DFT results

We ran r2SCAN on an O atom (bonded to 1 In and 2 Ga; 3.59 Å from the defect) at an O vacancy holding two H (charge 0; as two H on metals; the missing O was bonded to 1 In, 1 Ga and 1 Zn; nearest metals Zn at 1.5 Å, Ga at 2.0 Å, In at 2.2 Å, Ga at 2.8 Å and Zn at 3.7 Å) in amorphous indium gallium zinc oxide with an atomic ratio of In:Ga:Zn = 2:1:1 (remark: not checked against measurements; a learned potential made the glass; with the core hole its sign may differ) and found that its initial-state O 1s core-level shift (CLS) from the mean O binding energy in the defect-free film is 0.07 eV and its O 1s binding energy shift in the initial-state approximation, relative to the same atom without the defect is -0.17 eV.

We ran PBE0-D3(BJ)/SMD//B3LYP-D4 on the aqueous cleavage of the Si-Ge bond of Si(OSiH3)(GeH3)2-GeH3 (a cluster model of SiGe under its native oxide) by F⁻ (plus 3 explicit H2O, etchant conc. 1 M, proceeding associatively) (remark: this method missed its lab check; no saddle was found, so a constrained structure stands in for it) and found that its ΔG(isolated reactants → transition state 2) for cleavage of the Si–Ge bond at 25 °C is 60.0 kJ mol⁻¹.

We ran PBEsol on a lone N ad-atom on Ir(111) (remark: the same calculation in r2SCAN+rVV10 missed its lab check on barriers) and found that its Ed (hopping, easiest direction) is 0.745 eV.

When the initial uptake of tricarbonyl(trimethylenemethane)ruthenium after the inhibitor 3-hexyne (100 Pa; a full layer wherever it stays) on bare Ru(0001) compared with β-Si3N4(0001) terminated by 6.0 OH and 6.0 NH groups per nm² (precursor pressure of 10 Pa) is calculated with transition-state theory on r²SCAN+rVV10 (no better than guessing on published processes) (remark: this method missed its lab check on sticking probabilities; first steps on ideal surfaces, not a film's selectivity; the limits are for a further step that takes 1 s or no time; the slab has a lower form; this approach missed its lab check on selectivity; uptake on Ru(0001) is rough; uptake on hydroxylated Si3N4 may be too low), the lower limit of log10(uptake rate on Ru(0001) / uptake rate on hydroxylated Si3N4) at 350 °C is -5.1 and the upper-bound estimate of the decadic logarithm of the uptake-rate ratio of Ru(0001) to hydroxylated Si3N4 at 350 °C is -2.7.

When the etch reaction LaF3(s) + 3 C2H6(g) → La(C2H5)3(g) + 3 HF(g) of LaF3 (bulk) (P-3c1) is calculated with HSE06-D3(BJ)//r²SCAN+rVV10 (remark: only r2SCAN+rVV10 has a lab check's verdict), the ΔE_rxn per atom removed (overall reaction) is 12.44 eV.

We ran PBE0-D3(BJ)//ωB97X-D3(BJ) on the gas-phase ligand exchange Ni(CH2CHCH2)Cp + Zn(C2H5)2 → Ni(C2H5)Cp + Zn(CH2CHCH2)(C2H5) (remark: not checked against measurements) and found that its enthalpy change from reactants to products at 298 K is 97.0 kJ mol⁻¹.

We ran r²SCAN+rVV10 on an adsorbed tungsten cluster of 4 atoms on single-layer WS2 (most stable structure that is 3D or stands on the surface) and found that its shortest W-W bond length in the cluster is 2.26 angstrom, its shortest distance to a surface S atom is 2.29 angstrom, its Bader net charge on the supported cluster (positive = electron-deficient) is 1.47 e, its Hirshfeld net spin population N↑ − N↓ of the cluster is 0.0 Bohr magnetons and its energy to detach the cluster from the support with its shape held frozen (positive if bound) is 4.97 eV.

When a freestanding (100)-oriented film of rocksalt MgO (Fm-3m, 8 cation layers thick) (2×2 cell, with 1 × (O replaced by 2 F) on each face per 35 Å² cell) is calculated with r²SCAN on r²SCAN+rVV10 geometries (remark: not checked against measurements), the surface energy per unit area (mean of both faces, relative to the crystal and free HF and H2O at 0 K) is 0.49 J/m2, the energy relative to the bulk rock salt (Fm-3m) phase and free HF and H2O at 0 K is 67.0 meV per cation, the ΔE_rxn per O exchanged for 2 F (clean-slab reference, HF consumed, H2O formed, negative if favored) is -1.328 eV and the magnitude of the vacuum-level offset between the two faces is 0.00 eV.

When an O atom (bonded to 3 In; to 4 In without the defect; 3.75 Å from the defect) at an O vacancy (charge +2; the missing O was bonded to 3 In and 1 Zn; nearest metals Zn at 2.5 Å, In at 2.6 Å, In at 2.7 Å, In at 2.7 Å and In at 3.0 Å) in amorphous In-Zn oxide (In:Zn = 5:1) is calculated with r2SCAN (remark: not checked against measurements; a learned potential made the glass; without the cell's charged background, about 0.2 eV higher per unit of positive charge; with the core hole its sign may differ), the initial-state O 1s core-level shift (CLS) from the mean O binding energy in the defect-free film is 0.41 eV and the O 1s binding energy shift in the initial-state approximation, relative to the same atom without the defect is 0.20 eV.

We ran HISS on O-vacancy defect near the interface of an amorphous HfO2 film on amorphous InGaZn4O7 (d_int = 6.7 Å (in a-InGaZn4O7, from interface #1)) (remark: one site in one model; one charge is only metastable; a lower structure may be missing; the same calculation in HSE06 missed its lab check) and found that its thermodynamic transition level ε(+2/+1) relative to the valence band maximum of amorphous InGaZn4O7 is 4.73 eV.

When the aqueous conversion of [Sr(NH3)(H2O)8]²⁺ (tricapped trigonal prismatic, singlet) to [Sr(NH3)(H2O)7]²⁺ (square antiprismatic, singlet) (balanced by liquid water) is calculated with ωB97M-V/SMD//B3LYP-D4 with no outer waters (remark: not checked against measurements), the standard-state Gibbs free energy change (25 °C) is -8.1 kJ mol⁻¹.

When Rh2Si (Pnma, No. 62) is calculated with rev-vdW-DF2 (remark: not checked against measurements), the Gibbs energy of formation, harmonic approximation, 200 °C is -0.699 eV atom⁻¹, the Gibbs energy of formation, harmonic approximation, 300 °C is -0.700 eV atom⁻¹ and the Gibbs energy of formation, harmonic approximation, 400 °C is -0.702 eV atom⁻¹.